{"compound": "LiGe2N3", "space_group": "Cmc21", "system": "(110) surface", "method": "RPBE", "remark": "on (110), C nearest to Ge, H to N", "DFT-RPBE CH4 dissociation barrier starting from the gas-phase molecule [eV]": 1.128, "RPBE transition-state energy for CH4 dissociation [eV]": 1.13}
{"compound": "PdTmY(001) surface", "space_group": "Pnma, No. 62", "method": "RPBE", "remark": "on (001), C next to Y, H to Pd and Y", "DFT-RPBE CH4 dissociation barrier starting from the gas-phase molecule [eV]": 1.007, "RPBE transition-state energy for CH4 dissociation [eV]": 1.01}